First-principles data

chalcopyrite magnesium silicon arsenide [I-42d] by DFT (PBEsol) → lattice thermal conductivity enhancement on complete isotopic purification at room temperature (PBEsol) 1.0 %